Calculated properties

Within r²SCAN+rVV10 with HSE06 band edges, the SnSb2Te4 (0001)/WSe2 (0001) interface is found to have a valence-band offset (SnSb2Te4 minus WSe2) of 0.288 eV and a conduction-band offset (SnSb2Te4 minus WSe2) of -0.910 eV.
ScNi2 (110)/cubic ZnS (110) was studied in r²SCAN+rVV10 (remark: this method failed a lab check: work of separation), where its work per unit area to separate the interface into two free surfaces equals 1.89 J m⁻².
the As2S3 (010)/InP (110) interface was studied in r²SCAN+rVV10 with HSE06 band edges, where its valence-band offset (As2S3 minus InP) equals -1.02 eV and its conduction-band offset (As2S3 minus InP) equals 0.304 eV.
Cu2BaS2 in I4_1/amd was studied in hybrid DFT (HSE06), where its calculated E_gap equals 2.71 eV. When Cu2BaS2 (α, Pnma) is measured, the band gap is 2.3 eV.
Within r²SCAN+rVV10 with HSE06 band edges, the SnS2 (0001)/cubic GaN (110) interface, coincidence cell 2 is found to have a valence-band offset (SnS2 minus GaN) of -1.01 eV and a conduction-band offset (SnS2 minus GaN) of -1.73 eV.
Within r²SCAN+rVV10, CsF (100)/Ge (100), coincidence cell 4 is found to have a work per unit area to separate the interface into two free surfaces of 0.424 J m⁻², a minimum distance across the interface d_min of 1.89 Å and an interface dipole potential step ΔV of -2.21 eV.
I-42d CdGeAs2(110) on P63/mmc InSe(0001) was studied in r²SCAN+rVV10 with HSE06 band edges, where its valence-band offset (CdGeAs2 minus InSe) equals 0.601 eV and its conduction-band offset (CdGeAs2 minus InSe) equals -0.0668 eV.
the CrN (100)/SiC (110) [F-43m] interface was studied in r²SCAN+rVV10 with HSE06 band edges, where its valence-band offset (CrN minus SiC) equals -0.118 eV and its conduction-band offset (CrN minus SiC) equals -0.723 eV.
AlAs (110)/InBr (110) was studied in r²SCAN+rVV10, where its work per unit area to separate the interface into two free surfaces equals 0.620 J m⁻², its minimum distance across the interface d_min equals 2.36 Å and its interface dipole potential step ΔV equals 1.07 eV.
Within HSE06 with r²SCAN's spin-orbit shift, a bilayer with BiOCl on top of PdS2 is found to have a calculated bandgap of PdS2 of 2.21 eV and a calculated bandgap of BiOCl of 3.51 eV.
Within a dielectric-dependent hybrid + SOC, the KTaO3/SrSnO3 heterojunction, coherently strained to (001)-oriented SrSnO3 (remark: this method failed a lab check: barrier for electrons) is found to have a conduction-band offset (SrSnO3 minus KTaO3) of 0.124 eV.
AuAs2 in C2/c (partner: MgO(001), face: (1 0 0)) was studied in r²SCAN+rVV10, where its r2SCAN+rVV10 work of adhesion to MgO(001) equals 0.48 J m⁻², its adhesion-to-cohesion ratio for contact with MgO(001) at the r²SCAN-rVV10 level equals 0.41 and its interfacial energy with MgO(001) (r2SCAN+rVV10) equals 1.37 J m⁻².
InTcHf2 in P4/mmm was studied in DFT (r2SCAN), where its net spin moment equals 0.00 μB/atom.
LaRh (001) on SrO (100), coincidence cell 2 was studied in r²SCAN+rVV10 with HSE06 band edges (remark: this method failed a lab check: a barrier's change between two metals on one substrate), where its electron Schottky barrier equals 1.02 eV and its hole Schottky barrier equals 3.75 eV.
CoSi2 (110)/As2Te3 (001) was studied in r²SCAN+rVV10 (remark: this method failed a lab check: work of separation), where its work per unit area to separate the interface into two free surfaces equals 1.22 J m⁻².
the KLaO2 (10-14)/monoclinic BiVO4 (010) interface was studied in r²SCAN+rVV10 with HSE06 band edges, where its valence-band offset (KLaO2 minus BiVO4) equals 0.958 eV and its conduction-band offset (KLaO2 minus BiVO4) equals 2.95 eV.
the Au (111)/Al2O3 (100) (β-gallia type) interface was studied in r²SCAN+rVV10 (remark: this method failed a lab check: a work of adhesion's change between two substrates), where its reversible work per unit area to separate the interface into two free surfaces equals 0.530 J m⁻², its W_ad (capped at 2γ_metal) equals 0.530 J m⁻² and its θ_c equals 125 deg. In the lab, Au on Al2O3 (α) shows a work of adhesion of 0.53 J/m² (solid metal, hydrogen atmosphere, high temperature, contact angle).
Within r²SCAN+rVV10 with HSE06 band edges, a bilayer with AlOCl on top of PtSSe (remark: this method failed a lab check: barrier for holes) is found to have a valence-band offset (PtSSe minus AlOCl) of 2.92 eV.
Within r²SCAN+rVV10, I41/a SrWO4(101) on I-42d CuGaSe2(101) is found to have a work per unit area to separate the interface into two free surfaces of 0.671 J m⁻², a minimum distance across the interface d_min of 1.98 Å and an interface dipole potential step ΔV of -2.36 eV.
a bilayer with MgBr2 on top of CdPSe3 was studied in r²SCAN+rVV10, where its binding energy per unit area equals 10.2 meV/Å², its interlayer spacing equals 3.66 Å and its potential step due to the interface dipole equals -0.0497 eV.
NbSi2 on a ZnSe (110) substrate was studied in DFT (r2SCAN), where its interfacial energy equals 1.35 J m⁻².
Within r²SCAN+rVV10, Fm-3m PbS(100) on Pbam PbZrO3(001) is found to have a work per unit area to separate the interface into two free surfaces of 1.27 J m⁻², a minimum distance across the interface d_min of 2.62 Å and an interface dipole potential step ΔV of 0.287 eV.
Within r²SCAN+rVV10, Fd-3m C(110) on R-3m CdCN2(01-12), fit 2 is found to have a minimum distance across the interface d_min of 1.48 Å.
Nb3Te4 (10-10)/TmTl (110) was studied in r²SCAN+rVV10, where its work per unit area to separate the interface into two free surfaces equals 1.68 J m⁻², its minimum distance across the interface d_min equals 2.85 Å and its CPD equals -0.130 eV.
Within r²SCAN+rVV10, α-cesium fluorosulfite is found to have a cell volume per atom of 20.1 Å³/atom.
Within r²SCAN+rVV10, P4/nmm BaHCl(001) on F-43m InP(110) is found to have a work per unit area to separate the interface into two free surfaces of 0.221 J m⁻², a minimum distance across the interface d_min of 2.84 Å and an interface dipole potential step ΔV of -0.273 eV.
Within DFT (r2SCAN), RuEuSi2 in P2_1/m is found to have a density ρ of 6.95 g/cm^3, an energy relative to the most stable decomposition products of -23 meV/atom, a cohesive energy (E_coh) of 5.22 eV/atom and a DOS at E_F of 0.61 per eV per atom.
Within r²SCAN+rVV10, AlInN2 (010) [wurtzite (10-10)]/BP (111)B is found to have a work per unit area to separate the interface into two free surfaces of 3.02 J m⁻², a minimum distance across the interface d_min of 1.34 Å and an interface dipole potential step ΔV of -0.779 eV.
the RbO (011)/ZnTe (110) interface was studied in r²SCAN+rVV10 with HSE06 band edges, where its valence-band offset (RbO minus ZnTe) equals 1.22 eV and its conduction-band offset (RbO minus ZnTe) equals 2.68 eV.
Within r²SCAN+rVV10, Ge (110)/CuInS2 (101), coincidence cell 2 is found to have a work per unit area to separate the interface into two free surfaces of 1.17 J m⁻², a minimum distance across the interface d_min of 2.31 Å and an interface dipole potential step ΔV of -0.427 eV.
C2/m Ta2Te3(20-1) on P4/nmm BiOF(001) was studied in r²SCAN+rVV10 with HSE06 band edges (remark: this method failed a lab check: a barrier's change between two metals on one substrate), where its electron Schottky barrier equals 1.66 eV and its hole Schottky barrier equals 2.54 eV.
α-Ga4GeO8 was studied in HSE06 with spin-orbit coupling where it matters, over all directions, where its CBM effective mass equals 0.30 mₑ.